Crystal, Space group, Method, "Near-Fermi-level density of states (DOS, window half-width ≈ 0.4 eV) [states/eV per atom]"
Ti3Mo2Si3, Amm2, N12, 0.795